crystal, symmetry, system, method, remark, result
Sr2Pd4As2SbP, "P4mm, #99", 2 + 2 superlattice, MACE-MPA-0 (machine-learned potential), -, V/N 20.7 Å³/atom
WVN2, Pmma, -, DFT-PBEsol, doubtful: it includes the strain energy of another functional's geometry, formation energy -0.86 eV per atom
tungsten telluride (WTe2), -, "two-dimensional crystal, two layers, parallel, Te over Te", WC, -, E_vac − E_VBM 4.74 eV
TiSiS4, Cmmm, -, PW91, doubtful: it includes the strain energy of another functional's geometry, formation energy -0.84 eV per atom
vanadium sulfide (VS2), -, "two-dimensional crystal, two layers, turned 180°, S over a hollow", PBE+D3(BJ), -, magnetic moment per atom 0.29 Bohr magnetons per atom
magnesium cadmium zinc telluride (MgCdZn2Te4), "P3m1, #156", 1 + 1 superlattice, DFT-PBEsol, -, V/N 30.6 Å³/atom
Co3Ni3N2, P312, 2 + 2 superlattice, DFT-PBE, -, magnetic moment per atom 0.32 Bohr magnetons per atom
Co2Pd2BiSbAs2, "Pmm2, #25", 1 + 1 superlattice, DFT (r2SCAN), -, mean separation ⟨d⟩ between bismuth and its 6 closest neighbors 2.694 Å
molybdenum tungsten oxide (MoWO6), "P21/m, #11", 2 + 2 superlattice, DFT-PBE, doubtful: it includes the strain energy of another functional's geometry, formation energy -2.03 eV per atom
Ag-Cu-Ni-In compound AgCuNiIn, "P4/mmm, #123", 1 + 1 superlattice, DFT-PBE, -, V/N 15.4 Å³/atom
KInOSe, "Pmm2, #25", -, SevenNet-0 (machine-learned potential), -, formation energy -1.11 eV per atom
Ta-Mo compound Ta2Mo, "Fmmm, #69", -, RPBE, doubtful: it includes the strain energy of another functional's geometry, formation energy -0.06 eV per atom